Q: What does G₀W₀@r2SCAN + r2SCAN relaxation energies give for the C_La defect in rhombohedral LaAlO3 (remark: r2SCAN misplaces the host's 4f levels; a charge may not be stable; an unsure finite-size correction; the host's gap may be too narrow; not converged with the cell's size; not checked against measurements)?
A: The (3-/2-) CTL above the VBM is 5.68 eV.

Q: What does ωB97X-D3(BJ) give for the transition state of the gas-phase protolysis Sc(Me-amd)Cp2 + CH3OH → Sc(Me-amd)(CH3O)Cp + CpH (singlet path; Me-amd: N,N'-dimethylacetamidinate)?
A: The absolute value of the imaginary frequency is 1113 cm-1 and the q_Hirshfeld (first reactant fragment) is 0.07 e.

Q: What does HSE06+D3(BJ)//r2SCAN+rVV10 give for Nb_6/ML-MoTe2 (ML = monolayer) (lowest form found, unreacted with the surface) (remark: the same calculation in r2SCAN+rVV10 missed its lab check)?
A: The E_b = (E_slab + n E_atom − E_cluster/slab)/n is 4.46 eV.

Task: estimate the LDA on r2SCAN+rVV10 geometries result for a short-circuited Au(001)/PbZr0.5Ti0.5O3(001)/Au(001) capacitor with a tetragonal P4mm film (17 cation planes thick, ending in (Zr,Ti)O2, ordered alloy, fcc Au strained to fit the film, abrupt single-domain model) (remark: the same calculation in r2SCAN+rVV10 missed its lab check; sensitive to the k-mesh; includes any change in the interface's bonding).
Answer: change in electron barrier height on polarisation reversal (pointing away from the electrode minus towards it) 1.13 eV

Task: estimate the LAK on r2SCAN geometries result for an O atom (bonded to 1 In and 2 Zn; 3.22 Å from the defect) at an O vacancy (charge 0; the missing O was bonded to 1 In and 3 Zn; nearest metals Zn at 1.3 Å, Zn at 1.5 Å, Zn at 2.1 Å, In at 2.6 Å and In at 3.4 Å) in amorphous InZnO_x (In/Zn = 1/5) (remark: such values missed their lab check; a learned potential made the glass; includes a lasting rearrangement of the glass; the sign means little, as η is near 1).
Answer: ¹⁷O quadrupole coupling C_Q (eQV_zz/h) -2.82 MHz

Q: What does r2SCAN with HSE06 band edges give for the B_Al defect in cubic ordered AlSb0.125As0.875 (F-43m, #216) (an ordered alloy, on the 16e site with 3 As + 1 Sb neighbours at a mean 2.49 Å)?
A: The single stable charge state of the dopant is 0.00 e.

Task: estimate the r2SCAN+rVV10//rev-vdW-DF2 result for the reaction Al(CH3)Cl* → Al(CH3)* + Cl* on Ni(111) (remark: the same calculation in rev-vdW-DF2 missed its lab check; the saddle is mainly another motion than the bond's breaking).
Answer: activation energy (E_a) relative to the adsorbed reactant state 0.05 eV

Task: estimate the rev-vdW-DF2 result for the reaction N2H4* → 2 NH2* on Ir(111) precovered with 2.9 PF3 per nm² (1.03 nm² cell) (remark: this method missed its lab check on clean surfaces' barriers; the barrier may be too low, as DFT didn't follow the whole path).
Answer: activation energy (E_a) relative to the adsorbed reactant state 0.31 eV, reverse E_a relative to isolated adsorbed products 1.32 eV and ΔE_a,app (covered − clean), with gas-phase reference states 0.01 eV

Q: What does HSE06-D3(BJ)//r2SCAN+rVV10 give for the etch step (*Si)2SiBr2 + H2O(g) → (*Si)SiBr2(OH) + *SiH (H2O breaking the Si-Si back bond; once the site has reacted with 1 Br2) on Si(100)-(2×1), with one Br on each dimer atom (1.18 nm² cell) (remark: r2SCAN+rVV10 missed its lab check on barriers; includes the strain of a crowded layer; one ligand starts as a bridge to another atom; other bonds change too)?
A: The reaction barrier measured from the adsorbed initial state is 0.61 eV, the barrier height relative to the separated reactants is 0.41 eV, the energy barrier for the reverse reaction is 1.67 eV and the overall forward barrier (maximum energy rise between any two states in reaction order) is 0.61 eV.

Task: estimate the rev-vdW-DF2 result for the MoBr3–Br bond-breaking step MoBr4* → MoBr3* + Br* on Si-terminated Mo3Si(110) with 3.7 N(CH3)2 nm⁻² preadsorbed (1.35 nm² cell) (remark: this method missed its lab check on clean surfaces' barriers; the layer rearranges into a higher form than its reference, and a lower one may exist; the search may have missed a lower arrangement of the layer).
Answer: activation energy (E_a) relative to the adsorbed reactant state 0.23 eV and ΔE_a,app (covered − clean), with gas-phase reference states 1.41 eV

Task: estimate the binary-encounter-Bethe (BEB) theory on G0W0 levels//ωB97X-D3(BJ) result for gaseous In(SH)3 (name: tris(sulfanyl)indium) (remark: not checked against measurements).
Answer: 10 eV total electron ionisation (EI) cross-section 0.0314 Å², 12 eV total electron ionisation (EI) cross-section 1.30 Å², 15 eV total electron ionisation (EI) cross-section 3.83 Å², 20 eV total electron ionisation (EI) cross-section 7.91 Å², 30 eV total electron ionisation (EI) cross-section 12.9 Å² and 50 eV total electron ionisation (EI) cross-section 16.3 Å²

Q: What does r2SCAN on r2SCAN+rVV10 geometries give for reacted InCl3 (inserted into a surface Ge-Si bond) on Si0.5Ge0.5(100)-(2×1):H with one H per dimer atom (coverage 0.82 per nm²) (remark: one random arrangement of the alloy; other products may be lower)?
A: The adsorbate-induced vacuum level shift relative to the adsorbate-free surface is 1.10 eV.

Task: estimate the harmonic transition-state theory on r2SCAN+rVV10//rev-vdW-DF2 result for N2H4* dissociation to 2 NH2* on Mo(321) pre-covered with 10.8 F atoms/nm² (1.11 nm² cell) (remark: the same calculation in rev-vdW-DF2 missed its lab check on clean surfaces' barriers; the layer rearranges into a higher form than its reference, and a lower one may exist).
Answer: decadic logarithm of the forward rate coefficient in s⁻¹ at 200 °C 4.5, decadic logarithm of the forward rate coefficient in s⁻¹ at 300 °C 6.1 and decadic logarithm of the forward rate coefficient in s⁻¹ at 400 °C 7.2

Task: estimate the r2SCAN on r2SCAN+rVV10 geometries result for an N atom (in C8H24N4Ta; bonded to 2 C and Ta) of the adsorbed product of the step Ta(NMe2)5 → Ta(NMe2)4* + NMe2* on bare anatase-phase TiO2 (101) substrate (coverage 0.86 per nm²) (remark: the product may have lower forms).
Answer: initial-state Bader charge of N (no core hole) -1.25 e, atoms-in-molecules (AIM) charge on N with the core vacancy present and its charge counted -1.19 e and ΔN_Bader of the adsorbate (core-hole state minus ground state, overestimates charge transfer) 0.34

Q: What does r2SCAN + Kubo-Greenwood on PBEsol geometries give for randomly distributed Sb_Si substitutional defects in orthorhombic NiSi (Pnma, #62) (3.1 per 100 lattice sites, or 6% of the Si sites, atoms at rest, averaged over directions) (remark: over 15% unsure, as the sampled cells differ; the extrapolation to zero broadening is over 20% unsure)?
A: The ρ_0 is 7.7 μΩ·cm and the residual electrical resistivity normalized by defect concentration is 2.5 μΩ cm per % of sites.

Task: estimate the RPBE//rev-vdW-DF2 result for atomic Cl adsorbed on Co/Si-terminated CoSi(100) precovered with 1.9 (EtCp) per nm² (1.56 nm² cell) (remark: the same calculation in rev-vdW-DF2 missed its lab check on clean surfaces).
Answer: adsorption energy E_ads (negative = bound) -3.11 eV